DFT results

Q: What does r²SCAN give for BAs in F-43m, No. 216 (in shear on (110) along [1-10], other stresses relaxed)?
A: The stored elastic energy under 21% shear deformation is 198.1 meV/atom, the stored elastic energy under 24.5% shear deformation is 262.9 meV/atom, the stored elastic energy under 28% shear deformation is 333.4 meV/atom, the stored elastic energy under 31.5% shear deformation is 408.7 meV/atom, the stored elastic energy under 35% shear deformation is 487.8 meV/atom and the stored elastic energy under 38.5% shear deformation is 570.0 meV/atom.

Q: What does r²SCAN give for an ordered alloy formed by replacing 1 out of every 8 Ti atoms with Si in TiN in Fm-3m, No. 225 (neutral Ti7SiN8 cell of symmetry Fm-3m, in tension along [100], other stresses relaxed)?
A: The energy relative to the unstrained structure at 1% tensile strain is 1.6 meV/atom, the energy relative to the unstrained structure at 2.5% tensile strain is 9.1 meV/atom, the energy relative to the unstrained structure at 5% tensile strain is 32.9 meV/atom, the energy relative to the unstrained structure at 7.5% tensile strain is 67.2 meV/atom, the energy relative to the unstrained structure at 10% tensile strain is 108.5 meV/atom and the energy relative to the unstrained structure at 12.5% tensile strain is 153.9 meV/atom.

Q: What does r²SCAN give for an ordered alloy formed by replacing 1 out of every 8 P atoms with As in InP in F-43m, No. 216 (neutral In8P7As cell of symmetry F-43m, in tension along [111], other stresses relaxed)?
A: The energy relative to the unstrained structure at 1% tensile strain is 0.9 meV/atom, the energy relative to the unstrained structure at 2.5% tensile strain is 5.5 meV/atom, the energy relative to the unstrained structure at 5% tensile strain is 21.7 meV/atom, the energy relative to the unstrained structure at 7.5% tensile strain is 47.7 meV/atom, the energy relative to the unstrained structure at 10% tensile strain is 82.3 meV/atom and the energy relative to the unstrained structure at 12.5% tensile strain is 123.6 meV/atom.

Q: What does r²SCAN give for GeTe in R3m, No. 160 (polar rhombohedral structure, in shear on (11-20) along [-1101], other stresses relaxed) (remark: the structure may change to another form before the highest stress)?
A: The stored elastic energy under 12.2% shear deformation is 36.0 meV/atom and the stored elastic energy under 14% shear deformation is 43.4 meV/atom.